Compound, Symmetry, Method, Remark, Result
trigonal PbFe2Ba3O9, P-3m1, mBEEF, not the ground state, magnetic moment 0.5 μ_B/atom
monoclinic Zn2CdRbCsO4, Cm, hybrid DFT (HSE06), -, computed minimum direct band gap 2.727 eV